Simulation summary

Crystal, Space group, Method, Formation energy from the elements [eV atom⁻¹]
Li3FeN2 (lithium iron nitride), "Ibam, No. 72", r2SCAN, -0.56